FeSiB [C2/m]; r²SCAN + spin-orbit coupling; magnetic anisotropy constant K 0.098 MJ/m³; magnetic anisotropy energy (MAE) 0.018 meV per magnetic atom